crystal & symmetry & method & atomic volume [Å³/atom] \\
\hline
Cu$_2$Zr$_3$Hf & P4mm & r2SCAN+rVV10 & 18.9 \\